Simulation summary

(101) surface of α-cristobalite SiO2 with a single-silanol density of 4.9 nm⁻², N atom (in C9H27N3Sn; bonded to H, 2 C and Sn) of reacted Sn(iPr)(NMe2)3 (turned into C9H27N3Sn (with H2 from the slab, on O)), at a coverage of 0.61/nm²; PBEsol ΔSCF on r2SCAN+rVV10 geometries (remark: not checked against measurements; other products may be lower); core-level N 1s binding-energy shift (relative to N bonded to 2 C and Sn in gaseous Sn(iPr)(NMe2)3) 2.95 eV
AlH3(NMe3) adsorbed on bare Cu(111), adsorbed without dissociation, 1.14/nm²; r2SCAN+rVV10 (remark: at best metastable, as a reacted form is lower in r2SCAN+rVV10); E_def(surface) 0.07 eV; adsorbate distortion energy 0.58 eV; ΔE_int of the deformed adsorbate and slab -2.58 eV; dispersion component of the adsorption energy from the nonlocal correlation functional -0.48 eV
CH3F/IrSi(011), Si-terminated, axes b < a < c; r2SCAN+rVV10//rev-vdW-DF2 (remark: the same calculation in rev-vdW-DF2 missed its lab check); E_ads (negative if bound) -0.45 eV; formation energy relative to CH4(g), HF(g) and H2(g) 0.75 eV
polar orthorhombic (Pca21) ZrO2 with Er on 6.25% of the cation sites and compensating vacancies on 1.56% of the O sites, no applied stress, one quasirandom Zr30Er2O63 supercell, single-domain homogeneous reversal, Pbcm-mediated, O crossing from one side of the cation planes to the other; DFT-PBEsol (remark: not checked against measurements); transition-state energy for polarization switching, relative to the initial polar state 136.8 meV per formula unit; reaction energy of polarization switching, E_final − E_initial, without dopant rearrangement 2.2 meV per formula unit; Ps = ΔP/2 along the c axis 66.3 μC/cm2
HCl adsorbed on bare Ge(100), with buckled dimers (p(2×2)), coverage 0.78 per nm², intact; ωB97M-V//r2SCAN+rVV10 (remark: the same calculation in r2SCAN+rVV10 missed its lab check; at best metastable, as a reacted form is lower in r2SCAN+rVV10); adsorption energy E_ads (negative = exothermic) -0.35 eV
Ru(0001), with a quarter layer of O in hcp hollows (2×2), Cl atom (bonded to Hf, and to Ru of the surface; one of 2 alike) of intact adsorbed HfCp2Cl2, coverage 0.99 per nm²; r2SCAN ΔSCF on r2SCAN+rVV10 geometries (remark: its lab check passed, but had no case like this); EB(Cl 2p3/2) (EF = 0, calibrated to one experimental line) 198.37 eV
a single H adatom on Rh(111); transition-state theory on PBEsol (remark: the same calculation in r2SCAN+rVV10 missed its lab check on barriers; only a scale, as the barrier is under 3 kT); hop frequency per pathway in the easiest direction at 250 °C 9.9e+11 s⁻¹; hop frequency per pathway in the easiest direction at 400 °C 1.8e+12 s⁻¹
cubic indium monophosphide (F-43m), H_P defect, zero net charge, vacancy-interstitial-type complex with hydrogen off-center, concentration 1x10^20 cm^-3; r2SCAN + T-matrix and Boltzmann transport (remark: this method missed its lab check); κph at T = 200 K 23.8 W/m-K; κph at T = 400 K 14.1 W/m-K; κph at T = 600 K 10.3 W/m-K
bare W(110) slab, C atom (in C5H15N2Si; bonded to 3 H and N; one of 4 alike) of reacted SiMe2(NMe2)2 (split into C5H15N2Si (on W) and CH3 (on W)), at a coverage of 0.88/nm²; r2SCAN ΔSCF on r2SCAN+rVV10 geometries (remark: not checked against measurements; other products may be lower; the hole is probably overscreened in this small cell; a charge-transfer final state, so the main line may lie higher); ΔBE(C 1s) vs. C bonded to 3 H and N in Me2Si(NMe2)2(g) after adding Φ of the adsorbate-free surface 0.00 eV; final-state (screening) part of the C 1s shift (relative to C bonded to 3 H and N in gaseous SiMe2(NMe2)2, after adding the adsorbate-free surface's work function) -1.49 eV
B19 WIr (Pmma); DFT-r2SCAN (remark: not checked against measurements); specific Sharvin conductance, (001) plane 0.795 ×10¹⁵ S/m²; specific Sharvin conductance, (100) plane 1.01 ×10¹⁵ S/m²; specific Sharvin conductance, (010) plane 1.00 ×10¹⁵ S/m²; specific Sharvin conductance, (110) plane 1.06 ×10¹⁵ S/m²; specific Sharvin conductance, (101) plane 0.958 ×10¹⁵ S/m²; specific Sharvin conductance, (011) plane 0.992 ×10¹⁵ S/m²
c-elemental silicon, N_Si-B_Si pair, charge -1, spin 1/2, about C3v symmetry, nucleus: Si with 4 Si at 2.35 to 2.36 Å, 8.13 Å from the atom with the most spin, mean of 3 alike; PBEsol on HSE06 geometries (remark: sensitive to the k-mesh; rough, as it's sensitive to the k-mesh; the isotropic part lacks core polarization); ²⁹Si isotropic hf coupling (Axx + Ayy + Azz)/3 -5.78 MHz; axial spin-dipolar term b of the ²⁹Si A-tensor (A∥ = a_iso + 2b) -0.39 MHz
Ta in place of one Co atom 4.3 Å below the Co/Si-terminated CoSi(100) surface; rev-vdW-DF2; height of the tantalum atom over the uppermost atoms of the pristine surface -4.23 Å; off-centre displacement of the tantalum atom 0.12 Å; distance from the tantalum atom to its nearest silicon neighbor 2.44 Å; distance from the tantalum atom to its nearest cobalt neighbor 2.65 Å; net Bader charge of Ta 0.83 e; maximum displacement of the host atoms 0.29 Å